crystal  space group  system  functional  result
AuCuSn₂  P-6m2  -0.8% biaxial strain in the (0001) plane  MACE-MPA-0 (machine-learned potential)  average volume per atom 21 Å3/atom
In₈Te₂Se₅S  -  two-dimensional crystal, +3% uniaxial strain in its plane, at right angles to a shortest lattice vector  MACE-MPA-0 (machine-learned potential)  energy relative to the unstrained structure 4.534 meV atom⁻¹; uniaxial stress (tension positive) 1.294 N/m